DFT results

PBEsol ΔSCF on r2SCAN geometries run on monoclinic ZrO2 (space group P21/c, no. 14), La on the Zr site paired with an O vacancy (La_Zr–V_O), charge +1, on the O site with 3 Zr at 2.05 to 2.16 Å, atom: Zr with 6 O at 2.04 to 2.16 Å, 2.3 Å from the defect (remark: such values missed their lab check, which had only other elements) finished: Zr 3d core-level shift relative to the perfect crystal = 0.34 eV